Task: estimate the r²SCAN result for polar orthorhombic (Pca21) Hf0.5Zr0.5O2 with Ce on 12.5% of the cation sites (clamped to the polar phase's (001) plane at 0% biaxial strain, in its own lowest orientation, one quasi-random Hf14Zr14Ce4O64 cell) (remark: not checked against measurements).
Answer: smallest pseudocubic lattice constant 5.105 Å, intermediate pseudocubic lattice parameter 5.138 Å and largest pseudocubic lattice parameter 5.305 Å

Task: estimate the rev-vdW-DF2 result for an ordered monolayer of the amine C12H27N (R-NH2 → RNH2*, R = dodecyl) on clean MgO(100) surface (3.25 molecules per square nanometre, with 2 in the computational cell) (remark: this kind of calculation missed its lab check).
Answer: monolayer height, measured from the uncoated surface's highest atom to the molecules' highest atom with H omitted 10.8 Å

Task: estimate the RPBE//r2SCAN+rVV10 result for the reaction O-Pd(acac)* + HCOOH → O-Pd(O2CH)* + Hacac (co-reactant's ligand exchange; following O-H* + Pd(acac)2 → O-Pd(acac)* + Hacac; the grafted Pd is bonded to one O and one OH of the surface) on SiO2(101) (α-cristobalite, 4.9 single silanols/nm²) (1.63 nm² supercell) (remark: r2SCAN+rVV10 missed its lab check on barriers).
Answer: Ea (from the adsorbed state) 1.26 eV, barrier height measured from the separated reactants 1.03 eV and back-reaction barrier from the surface-bound products 0.01 eV

Task: estimate the HSE06 on r2SCAN geometries result for an O atom (bonded to 3 In and 1 Zn; 3.45 Å from the defect) at interstitial H (charge +1; as a hydroxyl; nearest metals In at 2.6 Å, Zn at 2.7 Å, In at 2.8 Å, In at 2.8 Å and Ga at 2.9 Å) in amorphous multicomponent oxide with In, Ga and Zn cations in a mole ratio of 5:1:6 (remark: such values missed their lab check; a learned potential made the glass).
Answer: electric quadrupole coupling constant C_Q of the O-17 nucleus 1.74 MHz

Task: estimate the optB88-vdW//rev-vdW-DF2 result for the surface reaction SiCH3* → CH3* + Si* on the Si-terminated Mo5Si3(110) surface (remark: not checked against measurements).
Answer: ΔEr (each adsorbed species calculated separately) 0.63 eV

Q: What does PW6B95-D3(BJ)//ωB97X-D3(BJ) give for the post-reaction complex of the ligand exchange ReF6 + Al(CH3)2Cl → ReClF5 + Al(CH3)2F in the gas phase (calculated as a doublet) (remark: not checked against measurements; strong spin-orbit coupling is left out)?
A: The ΔH(298 K) relative to separated reactants is -76.6 kJ/mol.

Q: What does PBEsol on r2SCAN+rVV10 geometries give for (0001)-oriented wurtzite Al0.67Sc0.33N between short-circuited titanium-terminated TiN(111) electrodes (8-cation-plane film with zigzag chains of the minority cation, rock-salt TiN strained to the film lattice, abrupt single-domain model, top interface with Mo substituted for the electrode's first-plane metal, P directed away from it) (remark: not checked against measurements; the electrode is strained by up to 5.6%; an electrode reconstructed)?
A: The out-of-plane electric field E_film (negative if opposed to the polarization P) is 4.3 MV/cm.

Task: estimate the HSE result for Zn(Al)–C(Al) in α-Al2O3 [R-3c] (charge +2, spin 1, about C1 symmetry, nucleus: Al with 6 O at 1.79 to 2.00 Å, 3.32 Å from the atom with the most spin) (remark: the isotropic part lacks core polarization).
Answer: ²⁷Al isotropic hyperfine coupling constant -14.1 MHz and b(²⁷Al) = (A∥ − A_iso)/2 0.63 MHz